At the DFT-PBE level, a neutral phosphorus vacancy defect (Vac_{P}) (next to 3 Al and 1 Ga) in Al5 Ga1 P6 in C222, No. 21 (24-atom cell, from the pure elements) shows a formation enthalpy of 3.9 eV.
At the PET-OMat-S (machine-learned potential) level, neutral aluminum on the yttrium site (Al_{Y}) in Al2 La1 O6 Y1 in R32, No. 155 (40-atom cell, from the pure elements) shows a formation enthalpy of 4.1 eV.
According to MACE-MPA-0 (machine-learned potential), a neutral native oxygen interstitial (O_{i}) in Hf2 O8 Ti1 Zr1 in Pm, No. 6 (24-atom cell, from the pure elements) has a formation enthalpy of 1.7 eV.
According to PET-MAD-S 1.6+D3(BJ) (machine-learned potential), neutral antimony on the sulfur site (Sb_{S}) (site 1 of 3) in S1 Sb2 Te2 in P1, No. 1 (30-atom cell, from the pure elements) has a formation enthalpy of 0.5 eV.
According to DFT-PBE, a neutral hydrogen vacancy defect (Vac_{H}) in a sheet of H2 O6 P2 Zr1 (33-atom cell, from the pure elements) has a formation enthalpy of 1.8 eV.
According to DFT-PBEsol, a neutral platinum vacancy defect (Vac_{Pt}) in Pt2 Sr1 in Fd-3m, No. 227 (24-atom cell, Pt-rich) has a formation enthalpy of 2.2 eV.
At the PET-OMat-S (machine-learned potential) level, neutral silicon on the tin site (Si_{Sn}) in Mg2 N4 Si1 Sn1 in I-4, No. 82 (32-atom cell, from the pure elements) shows a formation enthalpy of -2.8 eV.
At the DFT (LDA) level, a neutral Si-on-C antisite in CSi7 in Amm2 (32-atom cell, C-rich) (remark: doubtful: it includes the strain energy of another functional's geometry) shows a formation enthalpy of -2.7 eV.
According to DFT-PBE, a neutral silicon vacancy defect (Vac_{Si}) (next to 4 Ge) in C1 Ge1 Si1 Sn1 in Pm, No. 6 (24-atom cell, from the pure elements) has a formation enthalpy of 0.3 eV.
At the DFT-r2SCAN level, a neutral nitrogen vacancy defect (Vac_{N}) (site 8 of 8) in Hf2 N8 Si3 Zr1 in P1, No. 1 (28-atom cell, from the pure elements) (remark: doubtful: it includes the strain energy of another functional's geometry) shows a formation enthalpy of 3.4 eV.
At the DFT-r2SCAN level, a neutral Pb vacancy in β-LiPb in Pm-3m (32-atom cell, Pb-rich) (remark: doubtful) shows a formation enthalpy of 0.7 eV.
At the PBEsol+D3(BJ) level, a neutral copper interstitial defect (Cu_{i}) in O4 Si1 Sn1 in C2221, No. 20 (24-atom cell, from the pure elements) (remark: doubtful: it includes the strain energy of another functional's geometry) shows a formation enthalpy of 1.8 eV.
At the DFT (LDA) level, a neutral S vacancy (next to 1 Cd and 3 Mg) in MgCdS2 in P3m1 (36-atom cell, from the pure elements) shows a formation enthalpy of 3.7 eV.
According to DFT-PBE, a neutral aluminum vacancy defect (Vac_{Al}) in Al1 Cu2 Ga1 S4 in P-3m1, No. 164 (32-atom cell, from the pure elements) has a formation enthalpy of 5.2 eV.
According to DFT-PBE, neutral hafnium on the niobium site (Hf_{Nb}) in Al1 C1 Hf1 Nb1 in P-3m1, No. 164 (32-atom cell, from the pure elements) (remark: doubtful: it includes the strain energy of another functional's geometry) has a formation enthalpy of -0.5 eV.
According to DFT-PBE, a neutral niobium vacancy defect (Vac_{Nb}) in C15 NbCr2 (24-atom cell, Cr-rich) has a formation enthalpy of 4.0 eV.
According to DFT-PBEsol, a neutral S vacancy (next to 2 Hf and 1 Nb) in a sheet of HfNbS4 (under +1% of biaxial strain in its plane, 36-atom cell, from the pure elements) has a formation enthalpy of 2.4 eV.
At the MACE-MPA-0 (machine-learned potential) level, a neutral nitrogen vacancy defect (Vac_{N}) (site 3 of 6) in Al1 N3 Sc1 Y1 in Pm, No. 6 (24-atom cell, from the pure elements) shows a formation enthalpy of 2.9 eV.
According to DFT-PBEsol, a neutral native cesium interstitial (Cs_{i}) in Au6 Cs4 S5 in P31m, No. 157 (30-atom cell, from the pure elements) has a formation enthalpy of 0.8 eV.
At the DFT-PBE level, neutral arsenic on the gallium site (As_{Ga}) (next to 1 As and 3 P) in As3 Ga2 In4 P3 in P1, No. 1 (24-atom cell, from the pure elements) (remark: doubtful) shows a formation enthalpy of 1.7 eV.
At the PBE+D3(BJ) level, a neutral indium vacancy defect (Vac_{In}) in Al1 Ga1 In2 O6 in P-6m2, No. 187 (30-atom cell, from the pure elements) (remark: doubtful: it includes the strain energy of another functional's geometry) shows a formation enthalpy of 9.1 eV.
According to RPBE, a neutral Ni vacancy in Ni2Si in Fm-3m (24-atom cell, Ni-rich) (remark: doubtful: it includes the strain energy of another functional's geometry) has a formation enthalpy of 1.4 eV.
At the r2SCAN+D3(BJ)-ATM level, a neutral magnesium vacancy defect (Vac_{Mg}) in Mg1 Te3 Zn2 in Pmm2, No. 25 (24-atom cell, from the pure elements) (remark: doubtful: it includes the strain energy of another functional's geometry) shows a formation enthalpy of 4.1 eV.
According to DFT-PBEsol, a neutral cadmium vacancy defect (Vac_{Cd}) (site 2 of 2) in Cd2 S3 Se1 Zn2 in P3m1, No. 156 (32-atom cell, from the pure elements) has a formation enthalpy of 3.6 eV.
At the SCAN level, a neutral aluminum vacancy defect (Vac_{Al}) in a sheet of magnesium alanate (MgAl2H8) (44-atom cell, from the pure elements) (remark: doubtful: it includes the strain energy of another functional's geometry) shows a formation enthalpy of 6.8 eV.
According to DFT-r2SCAN, a neutral C interstitial in CoNi2Si6 in Immm (36-atom cell, from the pure elements) (remark: doubtful: it includes the strain energy of another functional's geometry) has a formation enthalpy of 4.3 eV.
At the DFT-PBEsol level, a neutral native selenium interstitial (Se_{i}) in F2 Se1 Zr1 in P4/mmm, No. 123 (32-atom cell, from the pure elements) shows a formation enthalpy of 0.1 eV.
According to PW91, a neutral scandium vacancy defect (Vac_{Sc}) in Lu3 S4 Sc1 in Pm-3m, No. 221 (32-atom cell, from the pure elements) (remark: doubtful: it includes the strain energy of another functional's geometry) has a formation enthalpy of 0.3 eV.
At the DFT-r2SCAN level, a neutral germanium vacancy defect (Vac_{Ge}) in Ge1 Hf2 in I4/mcm, No. 140 (24-atom cell, Hf-rich) (remark: doubtful: it includes the strain energy of another functional's geometry) shows a formation enthalpy of 1.2 eV.
At the PBE+D3(BJ) level, a neutral silicon vacancy defect (Vac_{Si}) in β-silicon nitride in P63/m, No. 176 (42-atom cell, N-rich) (remark: doubtful: it includes the strain energy of another functional's geometry) shows a formation enthalpy of 9.0 eV.
According to MACE-MPA-0 (machine-learned potential), a neutral Mo vacancy (next to 6 Se) in a sheet of Mo4Se7S (36-atom cell, from the pure elements) has a formation enthalpy of 3.8 eV.
According to DFT-PBE, a neutral tantalum vacancy defect (Vac_{Ta}) (site 1 of 3) in As3 P1 Ta4 in C2, No. 5 (32-atom cell, from the pure elements) has a formation enthalpy of 3.2 eV.